DFT results

DFT (r2SCAN) run on SrNiCuGa (R3m) finished: formation energy = -0.32 eV/atom
LDA+SOC run on Cs2MgPbSe4 (I-42m) finished: formation energy = -0.88 eV/atom
rVV10 run on Mg4AsPN6 (Cm) (remark: doubtful: it includes the strain energy of another functional's geometry) finished: formation energy = -0.80 eV/atom
DFT-PBEsol run on Ta3Ir2NiZnAl2 (Amm2) finished: formation energy = -0.52 eV/atom
DFT (r2SCAN) run on Rb2TlKH4 (Cmmm) finished: formation energy = -0.08 eV/atom
PET-OMat-S (machine-learned potential) run on CdSnZn2Te4 (I-4) finished: formation energy = -0.34 eV/atom
vdW-DF3-opt2 run on SrCu2SiSe2Te2 (C2) finished: formation energy = -0.55 eV/atom
DFT (r2SCAN) run on CdNbPt2 (P4/mmm) finished: formation energy = -0.61 eV/atom
DFT (LDA) run on K2FBr (R-3m) (remark: doubtful: it includes the strain energy of another functional's geometry) finished: formation energy = -2.37 eV/atom
DFT-PBEsol run on Rb4I3BrF4 (Amm2) finished: formation energy = -1.88 eV/atom
DFT-PBEsol run on Li6As2O6SeS (R3) finished: formation energy = -1.24 eV/atom
MACE-MPA-0 (machine-learned potential) run on Zn3Ru (P63/mmc) finished: formation energy = -0.11 eV/atom